Computed values

r²SCAN run on Cd5S3SeTe (space group Imm2) finished: energy of formation = -0.74 eV per atom
LDA run on wurtzite BP (remark: doubtful: it includes the strain energy of another functional's geometry) finished: energy of formation = -0.44 eV per atom [lab value: BP (cubic, F-43m): formation enthalpy -115.5 kJ/mol (298 K)]
PET-OMat-S+D3(BJ) (machine-learned potential) run on WSSe (space group Pnnm) finished: energy of formation = -0.76 eV per atom
HSE06 run on InSn3Se4 (space group P4/mmm) (remark: doubtful: it includes the strain energy of another functional's geometry) finished: energy of formation = -0.40 eV per atom
HSE06 run on MgMnPd6 (space group I4mm) (remark: doubtful: it includes the strain energy of another functional's geometry) finished: energy of formation = -0.55 eV per atom
PBEsol run on Ta2Co2AlSb (space group I-42d) finished: energy of formation = -0.40 eV per atom
SG4 run on ZrTiAs2 (space group P-3m1) (remark: doubtful: it includes the strain energy of another functional's geometry) finished: energy of formation = -1.10 eV per atom
r²SCAN run on Pd2PtSn2 (space group Cmc21) finished: energy of formation = -0.49 eV per atom
PET-OMat-S (machine-learned potential) run on BaCoGe (space group P4/nmm) finished: energy of formation = -0.36 eV per atom
r²SCAN run on B-V2O5 (space group C2/c) finished: energy of formation = -2.46 eV per atom [lab value: V2O5 (Pmmn): formation enthalpy -1559 kJ/mol, or -2.3076 eV/atom (298 K)]
BEEF-vdW run on PdAu4Ag3 (space group I4/mmm) (remark: doubtful: it includes the strain energy of another functional's geometry) finished: energy of formation = -0.06 eV per atom
MS1 run on Hf4IrAu (space group P4/mmm) (remark: doubtful: it includes the strain energy of another functional's geometry) finished: energy of formation = -0.60 eV per atom
WC run on ZrCoZn (space group P-62m) (remark: doubtful: it includes the strain energy of another functional's geometry) finished: energy of formation = -0.35 eV per atom
r²SCAN run on Hf4PdPtNi2Si4 (space group Pm) finished: energy of formation = -0.87 eV per atom
AM05 run on TaNbAs2Se2 (space group C2/c) (remark: doubtful: it includes the strain energy of another functional's geometry) finished: energy of formation = -0.58 eV per atom
SG4 run on Hf3IrAu2Al3 (space group P-62m) (remark: doubtful: it includes the strain energy of another functional's geometry) finished: energy of formation = -0.76 eV per atom